{"formula": "SiC", "sg": "P63mc", "case": "interstitial H at the Si core of the Frank partial of vacancy type, 4H polytype, Burgers vector 1/4[0001], line along ⟨11-20⟩, fault plane (0001), lowest core structure found, one defect per 12.3 Å of line", "xc": "HSE06 on r²SCAN geometries", "remark": "the same calculation in r2SCAN missed its lab check in Si", "binding energy to the dislocation (positive if they attract, Fermi level 0.59 eV above the valence band) [eV]": 1.75, "binding energy to the dislocation (positive if they attract, Fermi level 2.27 eV above the valence band) [eV]": 1.81}
{"formula": "Si", "sg": "Fd-3m, no. 227", "case": "bismuth impurity on a silicon site at a pure-edge Lomer dislocation, Burgers vector 1/2⟨110⟩, line along ⟨110⟩, glide plane (001), core structure: 5/7 ring, one defect per 15.4 Å of line", "xc": "r2SCAN meta-GGA", "remark": "this method missed its lab check; the crystal between the cell's cores is strongly sheared", "binding energy to the dislocation (positive if they attract, charge +1) [eV]": 0.98}
{"formula": "InP", "sg": "F-43m, no. 216", "case": "Li interstitial at the In-core Lomer dislocation, Burgers vector 1/2⟨110⟩, line along ⟨110⟩, glide plane (001), core structure: 5/7 ring, one defect per 16.7 Å of line", "xc": "dielectric-dependent r²SCAN hybrid on r²SCAN geometries", "remark": "the same calculation in r2SCAN missed its lab check in Si; includes the potential of a charged line, which depends on the cell; the crystal between the cell's cores is strongly sheared", "binding energy to the dislocation (positive if they attract, charge +1) [eV]": 0.49}
{"formula": "Mo", "sg": "Im-3m, no. 229", "case": "P solute substituting for Mo at the screw dislocation with Burgers vector 1/2⟨111⟩, Burgers vector 1/2⟨111⟩, line along ⟨111⟩, one defect per 8.1 Å of line", "xc": "r²SCAN on PBEsol geometries", "remark": "this method missed its lab check in other metals", "binding energy to the dislocation (positive if they attract) [eV]": 0.98}
{"formula": "Ir", "sg": "Fm-3m", "case": "Mo on Ir's site at the 1/2⟨110⟩ 60° dislocation, Burgers vector 1/2⟨110⟩, line along ⟨110⟩, glide plane (111), one defect per 8.1 Å of line", "xc": "GGA-PBEsol", "remark": "the same calculation in r2SCAN missed its lab check in other metals", "binding energy to the dislocation (positive if they attract) [eV]": 0.26}
{"formula": "GaAs", "sg": "F-43m", "case": "interstitial Cu at the Ga core of the 30° Shockley partial, Burgers vector 1/6⟨112⟩, line along ⟨110⟩, glide plane (111), core structure: glide set, with its core atoms paired along the line, one defect per 16.0 Å of line", "xc": "r2SCAN meta-GGA", "remark": "this method missed its lab check in Si; includes the potential of a charged line, which depends on the cell", "binding energy to the dislocation (positive if they attract, charge +1) [eV]": 0.65}
{"formula": "GaN", "sg": "P6₃mc, no. 186", "case": "Fe substituting for Ga at an a-type threading edge dislocation (TED), Burgers vector 1/3⟨11-20⟩, line along [0001], glide plane (1-100), core structure: 5/7 ring, one defect per 10.4 Å of line", "xc": "r2SCAN meta-GGA", "remark": "this method missed its lab check in Si", "binding energy to the dislocation (positive if they attract, Fermi level 1.14 eV above the valence band) [eV]": 1.05, "binding energy to the dislocation (positive if they attract, Fermi level 1.99 eV above the valence band) [eV]": 1.03}
{"formula": "Ru", "sg": "P6₃/mmc, no. 194", "case": "Ta_Ru at a basal <a>-type edge dislocation, Burgers vector 1/3⟨11-20⟩, line along ⟨1-100⟩, glide plane (0001), one defect per 9.3 Å of line", "xc": "r²SCAN on PBEsol geometries", "remark": "this method missed its lab check in other metals", "binding energy to the dislocation (positive if they attract) [eV]": 1.17}
{"formula": "W", "sg": "Im-3m, no. 229", "case": "Ni solute substituting for W at the screw dislocation with Burgers vector 1/2⟨111⟩, Burgers vector 1/2⟨111⟩, line along ⟨111⟩, one defect per 8.2 Å of line", "xc": "r²SCAN on PBEsol geometries", "remark": "this method missed its lab check", "binding energy to the dislocation (positive if they attract) [eV]": 1.07}
{"formula": "Cu", "sg": "Fm-3m, no. 225", "case": "substitutional Ar (Cu site) at the 1/2⟨110⟩ dislocation of 60° character, Burgers vector 1/2⟨110⟩, line along ⟨110⟩, glide plane (111), one defect per 7.6 Å of line", "xc": "RPBE on PBEsol geometries", "remark": "the same calculation in r2SCAN missed its lab check", "binding energy to the dislocation (positive if they attract) [eV]": 0.75}
{"formula": "Ge", "sg": "Fd-3m, no. 227", "case": "Bi dopant on the Ge lattice site at the Shockley partial with 30° between its line and Burgers vector, Burgers vector 1/6⟨112⟩, line along ⟨110⟩, glide plane (111), core structure: glide set, with its core atoms paired along the line, one defect per 16.1 Å of line", "xc": "HSE06 on r²SCAN geometries", "remark": "the same calculation in r2SCAN missed its lab check in Si; an electronic state is unsure", "binding energy to the dislocation (positive if they attract, Fermi level 0.11 eV above the valence band) [eV]": 0.26, "binding energy to the dislocation (positive if they attract, Fermi level 0.61 eV above the valence band) [eV]": 0.39}